Sb substituting for Si at the Σ5 (310)[001] symmetric tilt grain boundary in fluorite CoSi2, one solute atom per 0.89 nm²
functional: RPBE
remark: not checked against measurements
segregation energy at the most stable site, relative to a substitutional site in bulk CoSi2 (negative = favorable segregation): -0.72 eV